1. orthorhombic La2SnO5 (Pnma): r2SCAN E(VB) − E(VB−1) 0.00 eV
2. triclinic C13H10Br2FNO (P-1): r2SCAN+rVV10 E(VB) − E(VB−1) 0.02 eV
3. orthorhombic KAgZnSe2 (Cmme): r2SCAN+rVV10 E(VB) − E(VB−1) 0.72 eV
4. triclinic C10H8O4 (P-1): r2SCAN+rVV10 E(VB) − E(VB−1) 0.43 eV
5. cubic Ho3Cu3Sb4 (I-43d): r2SCAN E(VB) − E(VB−1) 0.00 eV
6. monoclinic BiMgF5 (C2/c): r2SCAN E(VB) − E(VB−1) 0.24 eV
7. orthorhombic Ba2SrPbS4 (Imma): r2SCAN+rVV10 E(VB) − E(VB−1) 0.00 eV
8. triclinic C10H14B2Cl4N2O4Pt (P-1): r2SCAN+rVV10 E(VB) − E(VB−1) 0.01 eV
9. FrIF2 (R-3m): r2SCAN E(VB) − E(VB−1) 0.00 eV
10. monoclinic SiP4H8 (P2_1/c): r2SCAN+rVV10 E(VB) − E(VB−1) 0.00 eV
11. In3ThCl7 (Cm): r2SCAN+rVV10 E(VB) − E(VB−1) 0.25 eV
12. monoclinic Tl3PmBi2S6 (C2/m): r2SCAN+rVV10 E(VB) − E(VB−1) 0.62 eV
13. CsH2PO3 (P21/c): r2SCAN E(VB) − E(VB−1) 0.00 eV
14. orthorhombic KCu2NbSe4 (Ama2): r2SCAN+rVV10 E(VB) − E(VB−1) 0.00 eV
15. Na2SnTeS4 (I-4): r2SCAN+rVV10 E(VB) − E(VB−1) 0.43 eV
16. monoclinic Sr9Cu2Zn4O14 (C2/m): r2SCAN E(VB) − E(VB−1) 0.00 eV